DFT results

Formula, System, Functional, Remark, Result
gas-phase reaction BCl2(OiPr) → BHCl2 + Me2CO, -, r2SCAN-D4//PBE0-D3(BJ), not checked against measurements, one-step enthalpy of the transition state relative to the reactants at 298 K 198.3 kJ/mol
homogeneous gas reaction in which Rh(CH2CHCH2)(CO) oxidatively adds Si2H6 to afford Rh(CH2CHCH2)(SiH3)2(CO), -, r2SCAN-D4//ωB97X-D3(BJ), the same calculation in ωB97M-V missed its lab check on activation energies, enthalpy barrier at 298 K with respect to the free reactants on the singlet potential energy surface -141.8 kJ/mol
gas-phase reaction Ti(tBu)(NMe2)3 → TiH(NMe2)3 + Me2C=CH2, -, CCSD(T)//PBE0-D3(BJ), not checked against measurements, one-step enthalpy of the transition state relative to the reactants at 298 K 153.1 kJ/mol
addition MoO2Br2(g) + H2(g) → Mo(OH)2Br2(g), -, r2SCAN-D4//ωB97X-D3(BJ), not checked against measurements, enthalpy barrier at 298 K with respect to the free reactants on the singlet potential energy surface 197.3 kJ/mol
gas-phase reaction La(OtBu)3 + H2O → La(OH)(OtBu)2 + tBuOH, -, ωB97M(2)//PBE0-D3(BJ), not checked against measurements; the saddle lies below the separated products; the reactants first form a complex; the barrier from the reactants' complex may be much higher, "enthalpy of activation at 298 K (one step, relative to separated reactants) -63.8 kJ/mol"
gas-phase reaction WOF4 + N2H4 → WO(NH2NH)F3 + HF, -, ωB97M-V//ωB97X-D3(BJ), this method missed its lab check on activation energies; the saddle lies below the separated products, enthalpy barrier at 298 K with respect to the free reactants on the singlet potential energy surface 3.6 kJ/mol
gas-phase reaction ScMe3 + H2O → ScMe2(OH) + CH4, -, PBE0-D3(BJ), not checked against measurements; the reactants first form a complex; the barrier from the reactants' complex may be much higher, "enthalpy of activation at 298 K (one step, relative to separated reactants) -98.0 kJ/mol; entropy of activation at 298 K and 1 bar (elementary step, from separated reactants) -156 J/(mol K)"
gas-phase protolysis Ru(EtCp)(dmpd) + HCl → Ru(dmpd)Cl + EtCpH, "EtCpH: 1-ethylcyclopentadiene, dmpd: 2,4-dimethylpentadienyl", r2SCAN-D4//ωB97X-D3(BJ), the same calculation in ωB97M-V missed its lab check on activation energies; the saddle lies below the separated products, enthalpy barrier at 298 K with respect to the free reactants on the singlet potential energy surface 86.9 kJ/mol
addition OsO4(g) + Si2H6(g) → OsO2(SiH3O)2(g), -, PW6B95-D3(BJ)//ωB97X-D3(BJ), not checked against measurements, enthalpy barrier at 298 K with respect to the free reactants on the singlet potential energy surface 53.3 kJ/mol
gas-phase reaction AlHCl2 → AlCl + HCl, -, ωB97M-V//PBE0-D3(BJ), this method missed its lab check on main-group barriers, Eyring activation enthalpy at 298 K (single step) 289.1 kJ/mol
gas-phase reaction Nb(OEt)5 → Nb(OH)(OEt)4 + C2H4, -, r2SCAN-D4//PBE0-D3(BJ), not checked against measurements, one-step enthalpy of the transition state relative to the reactants at 298 K 243.3 kJ/mol
gas-phase reaction B(iPr)3 → BH(iPr)2 + propene, -, CCSD(T)//PBE0-D3(BJ), the same calculation in ωB97M-V missed its lab check, one-step enthalpy of the transition state relative to the reactants at 298 K 130.5 kJ/mol
gas-phase ligand exchange between Co(CH2CHCH2)(CO)3 and SiH2Cl2 to form CoCl(CO)3 and SiH2ClCH2CHCH2, -, ωB97M-V//ωB97X-D3(BJ), not checked against measurements, enthalpy barrier at 298 K with respect to the free reactants on the triplet potential energy surface 107.6 kJ/mol
the gas-phase reaction Si(CH3)2(N(CH3)2)2 + Si(OH)(CH3)(OSiH3)2 → Si(CH3)(OSiH3)2(OSi(CH3)2(N(CH3)2)) + HN(CH3)2, second reactant: a molecular model of a silanol beside a methyl; surface modeled: a low-k organosilicate, ωB97M-V//ωB97X-D3(BJ), "not checked against measurements; part of the path wasn't followed, so the barrier may be higher", enthalpy barrier at 298 K with respect to the free reactants on the singlet potential energy surface 23.4 kJ/mol
gas-phase reaction HfCl4 + Si(NH2)3 → HfCl3 + SiCl(NH2)3, "second reactant: a molecular model of a K centre, which is a threefold Si with an unpaired electron; surface modeled: silicon nitride", r2SCAN-D4//ωB97X-D3(BJ), "not checked against measurements; the saddle lies below the separated products; another of the model's groups binds in the highest saddle, which may lie too low; strong spin-orbit coupling is left out", activation enthalpy at 298 K relative to the separated reactants on the doublet surface -67.2 kJ/mol
gas-phase reaction GaCl2(StBu) → GaCl2(SH) + Me2C=CH2, -, PBE0-D3(BJ), not checked against measurements, "one-step enthalpy of the transition state relative to the reactants at 298 K 191.1 kJ/mol; ΔS‡ (298 K, 1 bar), one step 28 J/(mol K)"